With r²SCAN, we obtain for trigonal Ba4Lu4HfO12 [P-3] a formation energy of -3.5 eV per atom. Calculations on orthorhombic NbVO4 [P21212] with r2SCANh yield a calculated band gap of 1.2 eV. With HSE06 with independent particles, we obtain for 2H-MoSe2 [P63/mmc] (wavelength: 1550) an absorption coefficient at 1550 nm on HSE06's bands of 0 per μm and an electronic permittivity by independent particles on HSE06's bands of 12.01. As measured, MoSe2 (P63/mmc) has an electronic permittivity of 17.1 (2H, in the basal plane, infrared reflectivity). With r2SCAN+U, we obtain for trigonal Ta2V4O9 [P-3c1] a formation energy of -2.7 eV per atom. With r²SCAN, we obtain for triclinic GePO3N [P1] a formation energy of -1.5 eV per atom. Calculations on monoclinic CsRbGa2TaO5(AsO4) [Pm] with Boltzmann equation in the hybrid HSE06 yield a share of the lattice thermal conductivity that is tunnelling between modes at 300 K by the Boltzmann equation in HSE06 of 53.40 %, a ratio of the best direction's lattice thermal conductivity to the worst's at 300 K by the Boltzmann equation in HSE06 of 1.31, a lattice thermal conductivity in its worst direction at 300 K by the Boltzmann equation in HSE06 of 0.75 W/(m K), a mean width of the phonons, as a share of their frequency, at 300 K by the Boltzmann equation in HSE06 of 6.83 % and a mean lattice thermal conductivity in HSE06 at 300 K of 0.83 W/(m K). With r2SCAN+U, we obtain for ZnNiPdO4 [P4122] a net magnetic moment of 0.0 μB per atom. Calculations on hexagonal TlEu6Ag3Te14 [P63/mcm] with r2SCAN+rVV10 yield a formation energy of -1.0 eV per atom. With r²SCAN, we obtain for orthorhombic TaVO5 [Pnma] a formation energy of -2.8 eV per atom. Calculations on triclinic Mg5Al6O14 [P-1] with r²SCAN yield a free path beyond which half of the heat is carried at 300 K by the Boltzmann equation in r2SCAN of 65.8 nm and a share of the heat-carrying phonons' scattering that is by four-phonon collisions at 300 K by the Boltzmann equation in r2SCAN of 2.6 %. With r²SCAN, we obtain for orthorhombic Pr2NiSn4 [Pnma] a volume of 25 Å³ per atom. With HSE, we obtain for AgFeS2 [I-42d] a calculated least direct gap of 2.12 eV. Calculations on a (20-21)-oriented trigonal ZrTaAsS surface [P3m1] with r2SCAN+rVV10 yield a surface energy of 2.1 J/m². With r2SCAN, at 300 K with vibrations, we obtain for orthorhombic CrZrV2O6 [Ibca] a volume at 300 K with vibrations by r2SCAN of 11.15 Å³ per atom. Calculations on hexagonal CsNdO2 [P63/mmc] with r2SCAN+rVV10 yield a formation energy of -2.8 eV per atom. With r²SCAN, we obtain for a (110)-oriented bcc Hg surface a surface energy of 0.2 J/m². With G0W0 from r2SCAN, we obtain for hexagonal ScZrTi [P-6m2] (start: r²SCAN) a lifetime of electrons at 2 eV by G0W0 of 4.6 fs, an inelastic mean free path of electrons at 2 eV by G0W0 of 0.8 nm, a lifetime of holes at 2 eV by G0W0 of 2.0 fs, an inelastic mean free path of holes at 2 eV by G0W0 of 0.6 nm and an inelastic mean free path of electrons at 5 eV by G0W0 of 0.2 nm. Calculations on orthorhombic Ba4CuGaN4 [Cmmm] with optB86b-vdW yield a formation energy of -0.6 eV per atom. With HSE06, of the electrons alone, at long wavelengths, we obtain for LiNb3O8 [C2/c] a birefringence of 0.143 and a refractive index of 2.184. Calculations on Hf3TiN4 [R-3m] (spin-orbit: if heavy) with Eliashberg theory (on r2SCAN's linear response, with PBEsol's spin-orbit correction) yield a coherence length without defects in r2SCAN, with any correction for spin-orbit coupling of 47 nm, a spread of the superconducting gap over the Fermi surface in r2SCAN, with any correction for spin-orbit coupling of 39 % and a product of λ and the phonons' mean square energy in r2SCAN, with any correction for spin-orbit coupling of 1108 meV². Calculations on rhombohedral TiTaReOs [R-3m] with r²SCAN yield a volume of 15 Å³ per atom. With Boltzmann transport in two models of scattering (r2SCAN's bands fitted to HSE06's, with spin-orbit coupling), we obtain for orthorhombic ScWB4 [Pbam] (temperature: 600, bands: hse06, doping: 20) a two-signed Seebeck coefficient at 600 K of 48 μV/K. With r²SCAN, we obtain for hexagonal LiSiB [P63mc] a net magnetic moment of 0.0 μB per atom. With r²SCAN, we obtain for monoclinic GdFe3O6 [P21/c] a largest atomic moment of 6.85 μB, a magnetisation of 0.00 T and a lead of parallel spins over the best other order of -127 meV per magnetic atom.